Simulation summary

Within r2SCAN meta-GGA, a complex of an Y vacancy and an O vacancy in cubic Y2O3 (energetically preferred configuration in each charge state) (remark: a doubtful electronic state; not checked against measurements) is found to have a relaxation volume (charge -3, Fermi level at the valence band top) of 13.4 Å³, a relaxation volume (charge -3, Fermi level at the conduction band bottom) of 0.4 Å³, a slope of the formation energy with tensile biaxial strain in the (001) plane (charge -3, Fermi level at the valence band top, minimum over orientations) of -127 meV/%, a slope of the formation energy with tensile biaxial strain in the (001) plane (charge -3, Fermi level at the valence band top, maximum over orientations) of -119 meV/%, a slope of the formation energy with tensile strain under uniaxial stress along [110] (charge -3, Fermi level at the valence band top, minimum over orientations) of -103 meV/% and a slope of the formation energy with tensile strain under uniaxial stress along [110] (charge -3, Fermi level at the valence band top, maximum over orientations) of 1 meV/%.
An H atom (neighbours Ga at 1.62 Å (which has 3 O), Ga at 1.88 Å (3 O); nearest O at 2.63 and 2.64 Å; H at 2.26 Å) at an O vacancy holding two H (charge 0; as two H on metals; the missing O was bonded to 2 Ga and 1 Zn; nearest metals Ga at 1.7 Å, Ga at 1.9 Å, Zn at 2.0 Å, Zn at 3.8 Å and In at 3.9 Å) in amorphous InGaZnO4 (a-InGaZnO4) was studied in LAK on r²SCAN geometries (remark: such values missed their lab check, which had only other elements; a learned potential made the glass), where its quadrupole coupling C_Q of ²H equals 0.075 MHz and its field-gradient asymmetry η equals 0.24.
A surface Ga atom (bonded to 5 O, and to O of the adsorbate; 1.8 Å below the adsorbate-free surface's top heavy atom) beside the adsorbed product of the step O-H* + MoO2Cl2 → O-MoO2Cl* + HCl on hydroxylated β-Ga2O3(010) at a terminal OH coverage of 5.8 nm⁻² and a bridging OH coverage of 5.8 nm⁻² (adsorbate coverage of 0.73 per nm²) was studied in r²SCAN ΔSCF on r²SCAN+rVV10 geometries (remark: its lab check passed, but had no case like this; the product may have lower forms), where its core-level Ga 2p3/2 binding-energy shift (relative to the substrate's own line) equals 0.02 eV, its initial-state part of the Ga 2p3/2 shift (relative to the substrate's own line) equals -0.14 eV and its final-state (screening) part of the Ga 2p3/2 shift (relative to the substrate's own line) equals 0.16 eV.
An unsupported (112) film with a thickness of 1.14 nm, made of Al3Ti in No. 139 (D022 structure, 5 atomic layers, 300 K, current along [1-10]) was studied in RPBE on rescaled r²SCAN geometries (remark: not checked against measurements; functionals differ widely on its moments), where its ballistic conductance per width (Fermi level shifted by -0.2 eV) equals 6.70 G₀/nm, its ballistic conductance per width (Fermi level shifted by -0.1 eV) equals 5.46 G₀/nm, its ballistic conductance per width (Fermi level shifted by +0.1 eV) equals 4.96 G₀/nm and its ballistic conductance per width (Fermi level shifted by +0.2 eV) equals 5.00 G₀/nm.
the gas-phase reaction HCl + Si(OCH3)(OSiH3)3 → CH3OH + SiCl(OSiH3)3 (second reactant: a molecular model of a methoxy group; surface modeled: silica) was studied in transition-state theory with Eckart tunneling on PW6B95-D3(BJ)//ωB97X-D3(BJ) (remark: not checked against measurements), where its log10 of the rate constant in cm³ molecule⁻¹ s⁻¹ (100 °C, high-pressure limit) equals -24.9, its log10 of the rate constant in cm³ molecule⁻¹ s⁻¹ (200 °C, high-pressure limit) equals -22.7, its log10 of the rate constant in cm³ molecule⁻¹ s⁻¹ (300 °C, high-pressure limit) equals -21.2 and its log10 of the rate constant in cm³ molecule⁻¹ s⁻¹ (400 °C, high-pressure limit) equals -20.2.
The reaction OctPO3H2 → C8H18O3P* + H* (by O-H scission, opening one of the surface's Si-O bonds; OctPO3H2 = octylphosphonic acid) on SiOCH, modeled as methylated amorphous SiO2 with 2.8 Si-CH3 and 1.4 OH per nm² (slab cell with a surface area of 2.90 nm²) was studied in HSE06-D3(BJ)//r²SCAN+rVV10 (remark: r2SCAN+rVV10 missed its lab check on barriers; one patch of a glass that a learned potential made; the slab may have a lower form), where its activation barrier (from the adsorbed state) equals 1.54 eV and its transition-state energy (relative to the separated reactants) equals -0.07 eV.
Within HSE06-D3//r²SCAN+rVV10, B2H6 on a Si(100)-(2×1) slab whose dimer atoms each carry one Cl (adsorbed as the whole molecule, 0.85 per square nanometre) (remark: not checked against measurements) is found to have an adsorption energy (negative if bound) of -0.20 eV.
the dissociation of [Pb(H2O)6]²⁺ into [Pb(OH)(H2O)4]⁺, H2O and H⁺ in water was studied in ωB97M-V/SMD//B3LYP-D4 with no outer waters and a literature proton hydration energy (remark: this method missed its lab check; the method's mean absolute error on like measurements is 4.1 log units), where its pKa at 25 °C equals 5.1 and its standard Gibbs energy of reaction at 25 °C equals 29.3 kJ/mol.
Within rev-vdW-DF2, pseudomorphic Ir on Rh(110) (remark: the same calculation in r2SCAN+rVV10 missed its lab check on wetting) is found to have an energy per atom to add monolayer 1 from the unstrained bulk metal (negative if it wets) of 0.29 eV, an energy per atom to add monolayer 2 from the unstrained bulk metal of -0.09 eV, an energy per atom to add monolayer 3 from the unstrained bulk metal of 0.08 eV, a change in surface energy from the first monolayer, against the bulk metal of 0.45 J/m², a binding energy per atom of the first monolayer against free atoms (positive if bound) of 7.42 eV and an energy per atom to bury the first monolayer under the substrate's top layer of -0.36 eV.
A Zn atom (neighbours O at 1.94, 1.94, 2.03, 2.25 and 2.27 Å; nearest metal Zn at 2.94 Å; 2.42 Å from the defect) at interstitial H (charge +1; as a hydroxyl; nearest metals Zn at 2.4 Å, In at 2.5 Å, Zn at 2.6 Å, In at 2.6 Å and In at 2.7 Å) in amorphous InZnO_x (In/Zn = 1/1) was studied in HSE06 on r²SCAN geometries (remark: such values missed their lab check; a learned potential made the glass), where its quadrupole coupling C_Q of ⁶⁷Zn equals -23.5 MHz and its field-gradient asymmetry η equals 0.77.
the second intermediate in the aqueous cleavage of the Si-N bond of SiF3-NH2 (a cluster model of silicon nitride) by HF with H3O⁺ (3 further explicit waters, etchant at 1 mol/L, its parts already together, associative path; at this point: adduct) was studied in B3LYP-D4/C-PCM, where its Si-N distance (bond to the leaving group) equals 1.925 Å, its Si-O distance (new bond) equals 1.900 Å and its angle between the new bond and the bond to the leaving group equals 88 degrees.
the reaction SiFCH3* → SiCH3* + F* on Ru/Si-terminated CsCl-type RuSi(110) was studied in r²SCAN+rVV10//rev-vdW-DF2 (remark: not checked against measurements), where its reaction energy (each species adsorbed separately) equals 0.75 eV.
Within r²SCAN+rVV10, a nitrogen vacancy located in the (10-10) 180° domain wall of wurtzite-structure AlN (zigzag IDB*, defect charge +1 e, 1 defect/93 Å² of domain wall, wall constrained to stay flat while moving) (remark: not checked against measurements) is found to have a barrier for the same area of wall without the defect of 3.109 eV.
gaseous NF3⁻ (doublet, much stretched, anion of: nitrogen trifluoride) was studied in ωB97X-D3(BJ), where its shortest N-F distance equals 1.378 Å.
the reaction H2* → 2 H* on Ru(0001) precovered with 2.0 tmm per nm² (1.02 nm² cell, tmm: trimethylenemethane) was studied in optB88-vdW//rev-vdW-DF2 (remark: not checked against measurements), where its reaction energy (each species adsorbed separately) equals -0.77 eV.
An O atom (bonded to 3 Ga; 3.10 Å from the defect) at interstitial H (charge +1; as a hydroxyl; nearest metals Ga at 2.4 Å, Zn at 2.4 Å, Ga at 2.6 Å, Ga at 3.1 Å and Ga at 3.2 Å) in amorphous GaZnO_x (Ga/Zn = 5/1) was studied in r2SCAN meta-GGA (remark: such values missed their lab check; a learned potential made the glass), where its quadrupole coupling C_Q of ¹⁷O equals 5.76 MHz and its field-gradient asymmetry η equals 0.16.
Within DFT-LDA, calcium-doped wurtzite ZnO (8.33% of cation sites) (0 GPa, one Zn44Ca4O48 quasirandom supercell, spatially uniform +P to −P switching through P6_3/mmc) (remark: the same calculation in r2SCAN+rVV10 missed its lab check; real films switch at far lower fields) is found to have an intrinsic coercive field from the path's steepest slope (forward) of 17.1 MV/cm and an intrinsic coercive field from the path's steepest slope (backward) of 17.1 MV/cm.
Within r²SCAN + T-matrix, substitutional S in C in No. 227 (charge state +2) (remark: not checked against measurements) is found to have a resonant phonon-scattering frequency of 14 THz.
cation-codoped polar orthorhombic HfO2 containing In (3.12% of cation sites) and Nb (3.12% of cation sites) (σ = 0, Hf30InNbO64 SQS (one configuration), homogeneous P reversal through Pbcm, O anions traversing the metal planes) was studied in HSE06 on r²SCAN+rVV10 geometries (remark: not checked against measurements), where its switching barrier equals 194.4 meV per formula unit.
Within HSE06 hybrid DFT, La2Ru3Ge5 in No. 72 (r2SCAN-optimized geometry with lattice parameters c < a < b) is found to have a ballistic conductance per area (across the (111) plane) of 0.102 ×10¹⁵ S/m².
Within r2SCAN meta-GGA, a Zn atom (bonded to 4 O at 1.92 to 2.14 Å) in amorphous indium gallium zinc oxide with an atomic ratio of In:Ga:Zn = 1:1:4 (pristine, quenched model 3) (remark: such values missed their lab check; a learned potential made the glass) is found to have a quadrupole coupling C_Q of ⁶⁷Zn of -22.7 MHz and a field-gradient asymmetry η of 0.86.
Within HSE06 ΔSCF on r²SCAN+rVV10 geometries, an I atom (bonded to Si; accepting an H bond from O; one of 3 alike) of intact adsorbed SiI4 on a-Al2O3 with OH coverage of 7.2 nm⁻² (adsorbate coverage of 0.90 per nm²) (remark: not checked against measurements; one small patch, and a learned potential made the glass; the surface is metastable, as it has a lower form; at best metastable, as a reacted form is lower) is found to have a core-level I 3d5/2 binding-energy shift (relative to I bonded to Si in gaseous SiI4) of -2.11 eV.
Within ωB97M-V/SMD//B3LYP-D4 with no outer waters and a literature proton hydration energy, the aqueous equilibrium [AsO3(OH)]²⁻ ⇌ [AsO4]³⁻ + H⁺ (remark: this method missed its lab check; the method's mean absolute error on like measurements is 4.1 log units) is found to have a pKa at 25 °C of 20.3 and a standard Gibbs energy of reaction at 25 °C of 115.7 kJ/mol.
Interstitial H in monoclinic HfO2 in P21/c (charge 0, spin 1/2, about C1 symmetry, nucleus: O with 4 Hf at 2.12 to 2.25 Å and 1 H at 2.20 Å, 2.2 Å from the atom with the most spin) was studied in r²SCAN on HSE06 geometries (remark: this charge is never the stable one), where its quadrupole coupling eQVzz/h of ¹⁷O equals -0.72 MHz and its net spin on the atom (in its Voronoi cell) equals 0.048 electrons.